Calculated properties

DD-PBE0 on HSE06 geometries run on hafnium zirconate in Pc, F–N defect pair (FO–NO), polar orthorhombic phase, Hf and Zr in alternate (001) planes, charge +1, spin 1/2, on the O site with 1 Hf and 2 Zr at a mean 2.11 Å and the O site with 2 Hf and 1 Zr at a mean 2.11 Å, about C1 symmetry, nucleus: Hf with 5 O at 2.04 to 2.20 Å, 1 N at 2.17 Å and 1 F at 2.31 Å, 2.17 Å from the atom with the most spin (remark: this charge is never the stable one) finished: net spin on the atom (in its Voronoi cell) = -0.007 electrons
DD-PBE0 on HSE06 geometries run on zinc-blende carborundum, Ni-for-Si substitution (NiSi), 3C polytype, charge -1, spin 3/2, about Td symmetry, nucleus: Ni with 4 C at 1.98 Å, part of the defect and with the most spin finished: net spin on the atom (in its Voronoi cell) = 1.597 electrons
PBEsol on HSE06 geometries run on monoclinic ZrO2 in P21/c, F on O's site next to N on O's site, charge -1, spin 1/2, on the O site with 4 Zr at a mean 2.21 Å and the O site with 3 Zr at a mean 2.09 Å, about C1 symmetry, nucleus: Zr with 7 O at 2.08 to 2.26 Å, 3.24 Å from the atom with the most spin finished: net spin on the atom (in its Voronoi cell) = 0.151 electrons
r²SCAN on HSE06 geometries run on wurtzite gallium mononitride, As–F defect pair (As_N–F_i), charge 0, spin 1/2, about Cs symmetry, nucleus: F with 3 Ga at 2.04 to 2.15 Å and 1 As at 2.15 Å, part of the defect, 2.15 Å from the atom with the most spin (remark: this charge is never the stable one) finished: net spin on the atom (in its Voronoi cell) = 0.124 electrons